Computed values

| compound | system | method | remark | mean net Bader charge of H2O attached to 1 cation at the surface [e] |
|---|---|---|---|---|
| 6-cation-layer rutile (P42/mnm) TiO2(100) slab in vacuum | 2×2 supercell, 5 H2O adsorbed on each surface per 54 Å² cell | r²SCAN+rVV10 | not checked against measurements | 0.02 |